compound	space group	system	method	remark	result
Zr2V intermetallic	P-6m2, hexagonal	-	r2SCAN meta-GGA	doubtful: it includes the strain energy of another functional's geometry	formation energy from the elements 0.28 eV atom⁻¹
TiHfCN	R3m, rhombohedral	-	rSCAN	-	electronic density of states near the Fermi level (within about 0.2 eV) 0.296 states/eV per atom; average Fermi velocity 6.668 10⁵ m/s
In2TeS	R-3m	-	r2SCAN meta-GGA	-	electronic density of states near the Fermi level (within about 0.2 eV) 0.496 states/eV per atom; average Fermi velocity 6.990 10⁵ m/s
potassium sodium tantalum oxide (KNaTa2O6)	P4/mmm, tetragonal	-	SevenNet-l3i5+D3(BJ) (machine-learned potential)	-	formation energy from the elements -2.71 eV atom⁻¹
Sc2Ge2Te5	P-3m1, trigonal	-	DFT-LDA	-	elastic constant C13 21.77 GPa; elastic constant C33 61.76 GPa; elastic constant C44 19.96 GPa
TmCrSb2Bi	Pbcm	-	GGA-PBE	-	formation energy from the elements -0.29 eV atom⁻¹
Ta3Ge4Si2	C222, orthorhombic	-2% uniaxial strain along [001]	r2SCAN meta-GGA	-	electronic density of states near the Fermi level (within about 0.2 eV) 0.334 states/eV per atom; ΔE vs. the undeformed cell 8.859 meV atom⁻¹; axial stress under uniaxial loading (tensile positive) -9.167 GPa
InAl3P4	R3m	-	GGA-PBE	-	m_h* (harmonic average over directions) 0.342 m0